Task: estimate the PBEsol+DMFT result for cubic CrSi (Pm-3m).
Answer: long-time d-shell moment in the paramagnet (maximum over sites) 1.098 μ_B, largest instantaneous d-shell magnetic moment 2.212 μ_B and QP mass enhancement 2.238

Task: estimate the r2SCANh result for α-tetrathiafulvalene (C<sub>6</sub>H<sub>4</sub>S<sub>4</sub>) (+1.5% biaxial strain in the (001) plane).
Answer: calculated direct gap E<sub>g</sub>,dir 2.169 eV

Q: What does r2SCAN+rVV10 give for rhombohedral AsSb<sub>2</sub>S<sub>4</sub> (R-3m)?
A: The mean atomic volume is 23 Å^3/atom.

Q: What does PBEsol give for rhombohedral KBa<sub>2</sub>O<sub>6</sub>Cl (R-3m)?
A: The lowest optical-branch frequency at the BZ center (negative for an imaginary mode) is 84.95 cm^-1, the orientationally averaged electronic relative permittivity ε<sub>r</sub>,∞ is 3.919, the optical absorption threshold at 10 per micron is 5.100 eV, the reflectance at 589 nm is 13.02 %, the refractive index at 589 nm is 2.129 and the 589 nm extinction coefficient is 0.004.

Task: estimate the PET-OMat-S (machine-learned potential) result for cubic TiCoCuIr (F-43m) (remark: without LO-TO splitting).
Answer: highest-frequency Γ mode without LO–TO splitting 210 cm^-1

Task: estimate the PBEsol result for rhombohedral MgMn<sub>4</sub>S<sub>3</sub>Se<sub>2</sub> (R3m) (remark: not the ground state).
Answer: lowest optical-branch frequency at the BZ center (negative for an imaginary mode) 31.29 cm^-1

Task: estimate the PBEsol result for Ta2As2SO (P-1).
Answer: density of states N(E) averaged over approximately E<sub>F</sub> ± 0.4 eV 0.393 states/eV per atom

Task: estimate the HSE06 result for monoclinic ordered K<sub>0.5</sub>Rb<sub>0.5</sub>CdIrCl<sub>6</sub> (C2) (+1% uniaxial strain along [100]).
Answer: calculated direct gap E<sub>g</sub>,dir 3.831 eV

Task: estimate the MACE-MPA-0 (machine-learned potential) result for rhombohedral Zr<sub>2</sub>InB (R-3m).
Answer: lowest optical-branch frequency at the BZ center (negative for an imaginary mode) 67.22 cm^-1

Task: estimate the LDA result for CuBi2O6 (C2).
Answer: magnetic moment 0.0 Bohr magnetons per atom

Q: What does PBEsol give for orthorhombic Ag<sub>2</sub>In<sub>2</sub>GaSn<sub>3</sub> (C222) (+2% biaxial strain in the (100) plane) (remark: doubtful: the k-mesh, or the interpolation on it, may be too coarse)?
A: The strain energy per atom is 1.529 meV atom⁻¹ and the half-trace of the in-plane stress tensor (compression negative) is 0.544 GPa.

Task: estimate the PBEsol result for Cd5Hg3S8 (P3m1) (+1.6% biaxial strain in the (11-20) plane).
Answer: mean atomic volume 25 Å^3/atom

Task: estimate the PBEsol result for HgBe3S3Te (R3m).
Answer: ΔH<sub>f</sub> -0.7 eV atom⁻¹

Task: estimate the v2-sregTM result for cubic BaMg<sub>2</sub>La (Fm-3m) (on the lattice of CaMg2La).
Answer: density of states N(E) averaged over approximately E<sub>F</sub> ± 0.2 eV 1.066 states/eV per atom and average electron speed at the Fermi level 3.518 10⁵ m/s

Q: What does rMGGAC give for cubic Hf<sub>3</sub>Al (Pm-3n)?
A: The calculated VBM–CBM gap is 0.0 eV.

Q: What does PET-OMat-S (machine-learned potential) give for rhombohedral PbCd<sub>4</sub>Se<sub>5</sub> (R3m) (remark: without LO-TO splitting)?
A: The highest-frequency Γ mode without LO–TO splitting is 182 cm^-1.